Computed values

Ba4Sr2La2Co4O15 (Cc)
functional: r2SCAN+U
5p orbital population per Ba atom (occupied states): 5.9
normalized first moment of the occupied Ba 5p projected density of states about the VBM: -11.29 eV
5d orbital population per La atom (occupied states): 1.2
normalized first moment of the occupied La 5d projected density of states about the VBM: -2.67 eV
4f orbital population per La atom (occupied states): 0.2
normalized first moment of the occupied La 4f projected density of states about the VBM: -1.71 eV

Zr2Ir2Ga (C2/c)
functional: DFT (r2SCAN)
4p orbital population per Ga atom (occupied states): 2.4
centroid of the occupied Ga 4p PDOS (EF = 0): -3.35 eV

BaMgO2 (Cmcm)
functional: DFT (r2SCAN)
5p orbital population per Ba atom (occupied states): 6.0
normalized first moment of the occupied Ba 5p projected density of states about the VBM: -10.71 eV
2p orbital population per O atom (occupied states): 5.5
normalized first moment of the occupied O 2p projected density of states about the VBM: -1.15 eV

FeSn2V3(PO4)6 (P1)
functional: r2SCAN+U
3d orbital population per V atom (occupied states): 2.9
normalized first moment of the occupied V 3d projected density of states about the VBM: -3.53 eV
3p orbital population per P atom (occupied states): 1.0
normalized first moment of the occupied P 3p projected density of states about the VBM: -6.60 eV
2p orbital population per O atom (occupied states): 5.0
normalized first moment of the occupied O 2p projected density of states about the VBM: -4.40 eV